Computed values

crystal & system & method & remark & C_Q (e²qQ/h) of ¹¹⁵In [MHz] \\
\hline
InGaZnO$_4$ in a low-density amorphous state at 4.75 g/cm³ & In atom (bonded to 5 O; 3.93 Å from the defect) at interstitial H (charge +1; as a hydroxyl; nearest metals In at 2.7 Å, In at 2.8 Å, Zn at 2.9 Å, In at 3.2 Å and In at 3.6 Å) & LAK on r2SCAN geometries & such values missed their lab check, which had only other elements; a learned potential made the glass; includes a lasting rearrangement of the glass & 220 \\